{"formula": "intermetallic CoNi2Pt6", "sg": "Fmmm", "xc": "DFT-r2SCAN", "enthalpy of formation [eV per atom]": -0.1}
{"formula": "intermetallic Y3MgCo2", "sg": "P4/mmm", "xc": "DFT-r2SCAN", "enthalpy of formation [eV per atom]": -0.1}
{"formula": "ScFeB4 (scandium iron boride)", "sg": "Pbam", "xc": "DFT-r2SCAN", "enthalpy of formation [eV per atom]": -0.6}
{"formula": "Cd2(OH)3Cl", "sg": "Pnma", "xc": "DFT-r2SCAN", "enthalpy of formation [eV per atom]": -1.2}
{"formula": "La2Ag2O2TeS", "sg": "P4mm", "xc": "DFT-r2SCAN", "enthalpy of formation [eV per atom]": -2.2}
{"formula": "CuMgV2O7 (copper magnesium vanadium oxide)", "sg": "P2/c", "xc": "r²SCAN+U", "enthalpy of formation [eV per atom]": -2.2}
{"formula": "Ca5Zn2Sn", "sg": "I4/mcm", "xc": "DFT-r2SCAN", "enthalpy of formation [eV per atom]": -0.4}
{"formula": "DyCo6Ge6 (dysprosium cobalt germanide)", "sg": "P6/mmm", "xc": "DFT-r2SCAN", "enthalpy of formation [eV per atom]": -0.2}
{"formula": "intermetallic AgZn8Ga5", "sg": "I-4", "xc": "DFT-r2SCAN", "enthalpy of formation [eV per atom]": 0.1}
{"formula": "intermetallic CaCuBi2", "sg": "P4/nmm", "xc": "r²SCAN+rVV10", "enthalpy of formation [eV per atom]": -0.4}
{"formula": "Ca2Co3Rh2B4 (calcium cobalt rhodium boride)", "sg": "Fmmm", "xc": "DFT-r2SCAN", "enthalpy of formation [eV per atom]": -0.4}
{"formula": "LaCo2Zn3", "sg": "Pmma", "xc": "DFT-r2SCAN", "enthalpy of formation [eV per atom]": -0.1}